Computed values

* 2×1-reconstructed silicon (001) surface passivated with hydrogen, reaction GeH3SiH3(g) + H* → GeH3* + SiH4(g) (exchange with a surface group; the molecule's Ge atom gives one of its own H atoms to the leaving group, and takes the surface's) at a surface Ge atom next to Ge, 2.36 nm² surface cell: r²SCAN+rVV10 vibrational zero-point contribution to the energy barrier from the adsorbed state -0.07 eV, change in zero-point energy from the separated reactants to the transition state -0.04 eV, zero-point energy correction to the adsorption energy before reaction 0.03 eV, change in zero-point energy from isolated reactants to isolated products -0.01 eV
* slab of Si(110) whose top-layer atoms are each capped with one H, etch step (*Si)(*SiH)SiF2 + HF(g) + HF(g) → (*SiH)SiF3 + *SiH + HF(g) (HF breaking the Si-Si back bond, with a second HF as the proton's relay; once the site has reacted with 1 HF), 1.25 nm² supercell: r²SCAN+rVV10 zero-point energy term ΔZPE in the reaction barrier from the adsorbed state -0.12 eV, ΔE_ZPE of the transition state vs. separated reactants 0.03 eV, zero-point vibrational energy (ZPVE) correction to the coadsorption energy of the two unreacted molecules 0.15 eV, zero-point contribution to ΔE_rxn from separated reactants to separated products 0.04 eV
* β-Si3N4(0001) surface with 6.0 NH2 and 6.0 NH groups per nm², etch step (*N)2(*NH)SiF + CH2F2(g) → (*N)2SiF2 + *NH(CH2F) (CH2F2 breaking the Si-N back bond (to *NH)), surface unit cell of 1.50 nm²: r²SCAN+rVV10 difference in zero-point energy between the transition state and the adsorbed state (TS minus adsorbed) -0.03 eV, ZPVE correction to the saddle-point energy relative to isolated reactants 0.00 eV, zero-point correction to the adsorption energy before reaction 0.03 eV
* Ge(100)(2×1) with two H atoms per dimer (one on each Ge), etch step (*Ge)2(*GeH)GeH + H2O(g) + NH3(g) → (*Ge)2(*GeH)Ge(OH) + H2(g) + NH3(g) (H2O replacing H, with NH3 as the proton's relay), 1.28 nm² supercell: r²SCAN+rVV10 zero-point energy term ΔZPE in the reaction barrier from the adsorbed state -0.06 eV, ΔE_ZPE of the transition state vs. separated reactants 0.06 eV, zero-point vibrational energy (ZPVE) correction to the coadsorption energy of the two unreacted molecules 0.12 eV, zero-point contribution to ΔE_rxn from separated reactants to separated products -0.15 eV
* α-cristobalite SiO2(101) with 4.9 single silanols per nm², reaction O-Sn(NMe2)3* + NH2 → O-Sn(NMe2)2(NMeCH2)* + NH3 (hydrogen abstraction by a radical; following O-H* + Sn(NMe2)4 → O-Sn(NMe2)3* + HNMe2; the grafted Sn is bonded to one O of the surface), 1.63 nm² cell: r²SCAN+rVV10 ZPE shift of the forward reaction barrier, from the adsorbed state -0.02 eV, ΔE_ZPE of the TS with respect to the separated reactants 0.04 eV, zero-point energy correction to the adsorption energy before reaction 0.06 eV, zero-point vibrational energy (ZPVE) correction to the reaction energy between separated reactants and separated products 0.03 eV
* otherwise clean germanium (001)-(2×1) surface, reaction Cl* + H* → HCl(g) (recombinative desorption) at neighbouring atoms of two dimers in one row (Ge-Cl and Sn-H), surface cell area 2.56 nm²: r²SCAN+rVV10 ZPE correction to the barrier -0.08 eV, ZPE correction to the reaction energy, with separated products as the final state -0.03 eV
* otherwise uncovered (11-20) surface of GaN, reaction H2(g) + C2H5* → H* + C2H6(g) (exchange with a surface group; the molecule's H atom bonds to the surface group's C atom, and the rest of the molecule stays on the surface) at a surface Ga atom, H adsorbed on a neighbouring N atom, 1.14 nm² slab cell: r²SCAN+rVV10 ZPE shift of the forward reaction barrier, from the adsorbed state -0.01 eV, ΔE_ZPE of the TS with respect to the separated reactants 0.08 eV, zero-point energy correction to the adsorption energy before reaction 0.09 eV, zero-point vibrational energy (ZPVE) correction to the reaction energy between separated reactants and separated products 0.19 eV
* α-Al2O3(0001), hydroxylated, 15.3 bridging OH groups/nm², reaction O-H* + O-Hf(OH)3* → (O)2Hf(OH)2* + H2O (condensation; following O-H* + HfCl4 → O-HfCl3* + HCl and then O-HfCl3* + H2O → O-HfCl2(OH)* + HCl and then O-HfCl2(OH)* + H2O → O-HfCl(OH)2* + HCl and then O-HfCl(OH)2* + H2O → O-Hf(OH)3* + HCl; the grafted Hf is bonded to one O and two OH of the surface), surface cell area 1.37 nm²: r²SCAN+rVV10 ZPE correction to the barrier -0.11 eV, ZPE correction to the reaction energy, with separated products as the final state -0.10 eV
* (10-10) face of AlN with one F adsorbed on each topmost Al site and one H on each topmost N site, etch step *AlF + *N + HF(g) + HF(g) → *AlF-F + *N-H + HF(g) (HF splitting its H-F bond over AlF and N, with a second HF as the proton's relay), 0.93 nm² supercell: r²SCAN+rVV10 (remark: the saddle covers only a later part of the step) zero-point energy term ΔZPE in the reaction barrier from the adsorbed state -0.05 eV, ΔE_ZPE of the transition state vs. separated reactants 0.10 eV